DFT-HSE06 gives interstitial H at the Σ3 (112)[1-10] symmetric tilt grain boundary in diamond-cubic Si (charge +1, one solute atom per 1.45 nm²) (remark: not checked against measurements; no finite-size charge correction) an impurity segregation energy at the preferred site with respect to an interstitial position in bulk Si (negative = exothermic) of -0.41 eV.